crystal & symmetry & theory & result \\
\hline
K2NiN2H2 & No. 12 & r2SCAN+rVV10 & volume 15.6 Å³ per atom \\
FeZrF7 & No. 14 & r2SCAN+U+rVV10 & largest atomic moment 4.09 μB; magnetisation 0.00 T; lead of parallel spins over the best other order -2 meV per magnetic atom \\